{"formula": "H-covered 3C-SiC(001)-2×1", "case": "reaction CH4(g) + H* → CH3* + H2(g) (exchange with a surface group; the two bonds swap partners) at a surface Si atom, 1.52 nm² cell", "xc": "r2SCAN+rVV10", "transition-state interatomic distance of the C–Si bond made in the reaction [Å]": 2.19, "transition-state interatomic distance of the H–H bond made in the reaction [Å]": 1.06, "transition-state interatomic distance of the C–H bond broken in the reaction [Å]": 1.39, "transition-state interatomic distance of the Si–H bond broken in the reaction [Å]": 1.72, "lower bound on the TS imaginary frequency [cm^-1]": 1338}